Computed values

Q: What does r²SCAN give for FePTe (P2_1/c, monoclinic) (remark: doubtful)?
A: The electron effective mass is 1.20 m_e.

Task: estimate the DFT-LDA result for C2H12N12O4 (C2/c, monoclinic) (under an applied pressure of 1 GPa).
Answer: electron effective mass 7.34 m_e

Q: What does GGA-PBEsol give for ilmenite-type NiTiO3 (under an applied pressure of 4 GPa) (remark: doubtful)?
A: The electron effective mass is 2.07 m_e.

Q: What does MS2 give for dry ice (CO2) (under an applied pressure of 1.5 GPa)?
A: The electron effective mass is 0.70 m_e.

Task: estimate the GGA-PBEsol result for CuGaSi2O6 (R3, rhombohedral) (+2% (0001) biaxial strain) (remark: doubtful: the gap is so narrow that the bands may be inverted).
Answer: electron effective mass 0.35 m_e

Task: estimate the BLYP result for CaPb2O5 (C2/c, monoclinic).
Answer: electron effective mass 0.23 m_e

Q: What does rev-vdW-DF2 give for orthorhombic HgO (-0.8% (010) biaxial strain)?
A: The electron effective mass is 0.96 m_e.

Task: estimate the DFT-LDA result for Cu2Bi2O2SSe (P4mm, tetragonal).
Answer: electron effective mass 0.19 m_e

Q: What does r²SCAN give for PbZn4S2Te3 (Cm, monoclinic) (remark: doubtful)?
A: The electron effective mass is 0.60 m_e.

Task: estimate the r²SCAN result for BeZnSi2As4 (I-42m, tetragonal).
Answer: electron effective mass 0.17 m_e

Task: estimate the r²SCAN result for InGa4AsPSb3 (P1) (remark: doubtful: the gap is so narrow that the bands may be inverted).
Answer: electron effective mass 0.03 m_e

Task: estimate the mTASK result for C6H4ClNO (P21) (-1% biaxial strain in the (100) plane) (remark: doubtful).
Answer: electron effective mass 4.53 m_e

Q: What does rev-vdW-DF2 give for W2Mo2Se3Te5 (P3m1) (-1.5% biaxial strain in the (0001) plane)?
A: The electron effective mass is 0.47 m_e.

Task: estimate the HLE17 result for Ga4AlPN6 (R3, rhombohedral).
Answer: electron effective mass 0.53 m_e

Q: What does r2SCAN+D3(BJ) give for CH3N3O2S (P-1) (+3% uniaxial strain along [001]) (remark: doubtful)?
A: The electron effective mass is 5.20 m_e.

Task: estimate the GGA-PBEsol result for PbTaNbV2O11 (R3m, rhombohedral) (+2% (0001) biaxial strain).
Answer: electron effective mass 0.90 m_e

Q: What does r²SCAN give for CaTa2O6 (C2/m, monoclinic)?
A: The electron effective mass is 1.22 m_e.

Task: estimate the GFN1-xTB (tight binding) result for 21R-SiC (strained +6.75% in shear between [1-100] and [11-20]).
Answer: electron effective mass 0.56 m_e
As measured, unstrained SiC (α, P63mc) has an electron mass of 0.6 m_e (averaged effective mass).

Q: What does HSE give for Si3Ge5O16 (P1) (at 1.5 GPa)?
A: The electron effective mass is 0.45 m_e.

Q: What does r²SCAN give for cubic CdS (F-43m, cubic) (strained +0.75% in shear between [110] and [001])?
A: The electron effective mass is 0.15 m_e.
When unstrained CdS (P63mc) is measured, the electron mass is 0.2 m_e (0 K).

Q: What does HLE16 give for SiP2O6F2 (P-3, trigonal) (+0.75% (0001) biaxial strain)?
A: The electron effective mass is 0.90 m_e.

Task: estimate the r2SCAN+D4 result for C4H12Si (Pnma, orthorhombic).
Answer: electron effective mass 0.58 m_e

Q: What does HSE give for Na2ScSbSe4 (P2/m, monoclinic) (remark: doubtful)?
A: The electron effective mass is 0.31 m_e.

Task: estimate the r²SCAN result for orthorhombic perovskite KNbO3 (strained +4.5% in shear between [001] and [100]) (remark: doubtful: the cells may differ in a second way, such as a distortion that only some of them made, so their differences needn't come from the stated change).
Answer: electron effective mass 0.60 m_e

Q: What does WC give for FeBiTe (P21/c) (remark: doubtful: the gap is so narrow that the bands may be inverted)?
A: The electron effective mass is 0.82 m_e.

Task: estimate the BEEF-vdW result for ZrHfSnS6 (P3m1).
Answer: electron effective mass 0.64 m_e

Task: estimate the HSE result for KRb3Li4Te4 (I4mm) (-1.5% biaxial strain in the (001) plane).
Answer: electron effective mass 0.25 m_e

Task: estimate the r2SCAN+rVV10 result for C6H10S2 (P21/c) (remark: doubtful).
Answer: electron effective mass 0.81 m_e

Q: What does HSE give for RaMgBiH (P3m1)?
A: The electron effective mass is 0.22 m_e.

Q: What does r²SCAN give for AuRhS2 (P2/c) (remark: doubtful)?
A: The electron effective mass is 0.17 m_e.

Q: What does mBEEF give for SnGeSeTe (R3m, rhombohedral)?
A: The electron effective mass is 0.36 m_e.

Task: estimate the MN12-L result for NiAs-type MgTe (+2% uniaxial strain parallel to [11-20]).
Answer: electron effective mass 0.33 m_e